Calculated properties

Task: estimate the HSE06 result for RbLiGa2S4 [I-4, No. 82] (+2% (100) biaxial strain).
Answer: volume 24.6 Å³ per atom